formula & system & functional & remark & outward E$_{kin}$ of S after escape (estimate for 5.627 eV recoil) [eV] & outward E$_{kin}$ of S after escape (estimate for 7.616 eV recoil) [eV] \\
\hline
initially clean Cu(110) with 1.4 S atoms added per nm² & recoil ejection of S from the surface, sulfur at the very top of the slab, attached through 5 S–Cu bonds, recoiling perpendicularly outward, 0 K, 0.72 nm² cell & r2SCAN molecular dynamics & not checked against measurements & 0.13 & 2.24 \\